Calculated properties

RPBE//rev-vdW-DF2 predicts that CH₂CN* + O* → CHCN* + OH* on Mo(110) (remark: not checked against measurements) has a ΔE_rxn (species adsorbed separately) of 0.93 eV.